manganese hexafluorozirconate (MnZrF6) (space group #148), at the lattice parameters of MnVF6
functional: r2SCAN
average nearest-neighbor distance ⟨dNN⟩: 2.011 Å
average distance from the Zr site to its 6 nearest neighbors: 2.003 Å

Cs2LiInF6 (space group P-3m1), +1.5% shear strain between [11-20] and [0001]
functional: HSE06
average nearest-neighbor distance ⟨dNN⟩: 2.289 Å
d_min(Cs–first shell): 3.156 Å
distance from cesium to the furthest atom in its first coordination sphere: 3.235 Å

ordered TiS0.5Se0.5Te (space group #160), at the lattice parameters of Mo2SSeTe2
functional: rVV10
average nearest-neighbor distance ⟨dNN⟩: 2.586 Å
average distance from the Ti site to its 6 nearest neighbors: 2.646 Å

Zr3Al (space group Pmmn), on the lattice of Zr3Sn
functional: r2SCAN
average nearest-neighbor distance ⟨dNN⟩: 3.045 Å
average distance from the Al site to its 12 nearest neighbors: 3.156 Å

T′-lanthanum cuprate (space group #139), +2% biaxial strain in (001), no Poisson relaxation
functional: r2SCAN
average nearest-neighbor distance ⟨dNN⟩: 2.243 Å
d_min(Cu–first shell): 2.036 Å
distance from copper to the furthest atom in its first coordination sphere: 2.036 Å

IrPt (space group #129), at the lattice parameters of FePt
functional: PBEsol
average nearest-neighbor distance ⟨dNN⟩: 2.625 Å
average distance from the Ir site to its 12 nearest neighbors: 2.647 Å

Sn3Ge3S2Te4 (space group #8)
functional: PBEsol
remark: doubtful: the cells may differ in a second way, such as a distortion that only some of them made, so their differences needn't come from the stated change
average nearest-neighbor distance ⟨dNN⟩: 2.742 Å
unit-cell edge length a: 22.15 Å
length of lattice vector c: 7.237 Å

LaNiP (space group #109), at the lattice parameters of LaNiAs
functional: r2SCAN
average nearest-neighbor distance ⟨dNN⟩: 2.617 Å
average distance from the P site to its 3 nearest neighbors: 2.392 Å

Sc2GeSe (space group R-3m), +2.25% shear strain between [0001] and [1-100]
functional: r2SCAN
average nearest-neighbor distance ⟨dNN⟩: 2.705 Å
d_min(Ge–first shell): 2.684 Å
distance from germanium to the furthest atom in its first coordination sphere: 2.712 Å

PbBi2TiO6 (space group #146), at the lattice parameters of PbBi2ZrO6
functional: HSE06
average nearest-neighbor distance ⟨dNN⟩: 2.070 Å
average distance from the Ti site to its 6 nearest neighbors: 2.025 Å

Al2TaC3 (space group P-3m1), +2% biaxial strain in the (10-10) plane, other dimensions held
functional: PBEsol
average nearest-neighbor distance ⟨dNN⟩: 2.170 Å
d_min(Al–first shell): 2.157 Å
distance from aluminum to the furthest atom in its first coordination sphere: 2.243 Å

CaScSe2 (space group #123), at the lattice parameters of CaYSe2
functional: r2SCAN
average nearest-neighbor distance ⟨dNN⟩: 2.909 Å
average distance from the Sc site to its 6 nearest neighbors: 2.911 Å

Rh3Cu (space group #123), at the lattice parameters of Ag3Cu
functional: r2SCAN
average nearest-neighbor distance ⟨dNN⟩: 2.782 Å
average distance from the Rh site to its 12 nearest neighbors: 2.813 Å

8H-zinc(II) sulfide, +1.6% biaxial strain in (11-20), no Poisson relaxation
functional: r2SCAN
average nearest-neighbor distance ⟨dNN⟩: 2.355 Å
d_min(Zn–first shell): 2.355 Å
distance from zinc to the furthest atom in its first coordination sphere: 2.367 Å

Sc2InN3 (space group I4/mmm), +2.25% biaxial strain in the (001) plane, other dimensions held
functional: r2SCAN
average nearest-neighbor distance ⟨dNN⟩: 2.251 Å
d_min(Sc–first shell): 2.218 Å
distance from scandium to the furthest atom in its first coordination sphere: 2.330 Å

Mn3ZnC (space group #221), +2.4% biaxial strain in (110), no Poisson relaxation
functional: r2SCAN
average nearest-neighbor distance ⟨dNN⟩: 2.172 Å
d_min(C–first shell): 2.007 Å
distance from carbon to the furthest atom in its first coordination sphere: 2.031 Å

InGa2AlSb2As2 (space group Cm), -3% uniaxial strain along [001], other dimensions held
functional: HSE06
average nearest-neighbor distance ⟨dNN⟩: 2.507 Å
d_min(Al–first shell): 2.448 Å
distance from aluminum to the furthest atom in its first coordination sphere: 2.640 Å

CsCl2 (space group #12), at the lattice parameters of CsBr2
functional: r2SCAN
average nearest-neighbor distance ⟨dNN⟩: 2.847 Å
average distance from the Cl site to its first coordination shell: 2.509 Å

Co6ZnGaSn4 (space group #191), at the lattice parameters of Co6ZnGaGe4
functional: PBEsol
average nearest-neighbor distance ⟨dNN⟩: 2.390 Å
average distance from the Sn site to its 6 nearest neighbors: 2.372 Å

LiZn2ScSe4 (space group #121), at the lattice parameters of LiZn2GaSe4
functional: HSE06
average nearest-neighbor distance ⟨dNN⟩: 2.459 Å
average distance from the Sc site to its 4 nearest neighbors: 2.537 Å

NaCuC2 (space group P4/mmm), +2% biaxial strain in the (110) plane, other dimensions held
functional: r2SCAN
average nearest-neighbor distance ⟨dNN⟩: 1.773 Å
d_min(C–first shell): 1.252 Å
distance from carbon to the furthest atom in its first coordination sphere: 1.252 Å

Ca2HgNAs (space group #123), at the lattice parameters of Ca2HgNSb
functional: PBEsol
average nearest-neighbor distance ⟨dNN⟩: 2.534 Å
average distance from the As site to its 12 nearest neighbors: 3.347 Å

Zr2AuAg (space group #47), at the lattice parameters of Zr2AuZn
functional: PBEsol
average nearest-neighbor distance ⟨dNN⟩: 2.928 Å
average distance from the Ag site to its 12 nearest neighbors: 2.972 Å

Rb2H2S (space group #15), at the lattice parameters of K2H2S
functional: r2SCAN
average nearest-neighbor distance ⟨dNN⟩: 2.136 Å
average distance from the Rb site to its 18 nearest neighbors: 3.393 Å

Ag2Li2SrP2 (space group R-3m), on the lattice of Na2Li2SrP2
functional: r2SCAN
average nearest-neighbor distance ⟨dNN⟩: 2.742 Å
average distance from the Ag site to its 11 nearest neighbors: 2.913 Å

CaZnF5 (space group C2/c), on the lattice of SrZnF5
functional: PBEsol
average nearest-neighbor distance ⟨dNN⟩: 2.007 Å
average distance from the Ca site to its 7 nearest neighbors: 2.389 Å

Rb2FCl (space group #166), at the lattice parameters of Cs2FCl
functional: HSE06
average nearest-neighbor distance ⟨dNN⟩: 3.205 Å
average distance from the Rb site to its 6 nearest neighbors: 3.273 Å

K2NaBi (space group #216), at the lattice parameters of K2NaSb
functional: r2SCAN
average nearest-neighbor distance ⟨dNN⟩: 3.504 Å
average distance from the Bi site to its 8 nearest neighbors: 3.504 Å

Ca2MgN2 (space group #12), at the lattice parameters of Ca2MnN2
functional: r2SCAN
average nearest-neighbor distance ⟨dNN⟩: 2.103 Å
average distance from the Mg site to its 3 nearest neighbors: 2.008 Å

MoIr3 (space group #194), +1.5% biaxial strain in (0001), no Poisson relaxation
functional: r2SCAN
average nearest-neighbor distance ⟨dNN⟩: 2.722 Å
d_min(Ir–first shell): 2.721 Å
distance from iridium to the furthest atom in its first coordination sphere: 2.797 Å

Zr3Au (space group #123), at the lattice parameters of Nb3Au
functional: r2SCAN
average nearest-neighbor distance ⟨dNN⟩: 2.841 Å
average distance from the Zr site to its 14 nearest neighbors: 3.045 Å

orthorhombic ZnGeN2 (space group Pna21), +2% uniaxial strain along [100], other dimensions held
functional: r2SCAN
average nearest-neighbor distance ⟨dNN⟩: 1.909 Å
d_min(Zn–first shell): 2.038 Å
distance from zinc to the furthest atom in its first coordination sphere: 2.064 Å